Computed values

compound & space group & case & theory & result \\
\hline
Pt3Ga5 & P63mc & no spin & r2SCAN & calculated band-gap energy 0.00 eV \\
TiTaBi2 intermetallic & #64 & - & r²SCAN+rVV10 & average volume per atom 25.0 Å³ per atom \\
AgGaSn intermetallic & #216 & nonmagnetic calculation & r²SCAN+rVV10 & enthalpy of formation 0.12 eV per atom \\
Sc2CHF & #156 & - & HSE06 & calculated smallest direct gap 2.32 eV \\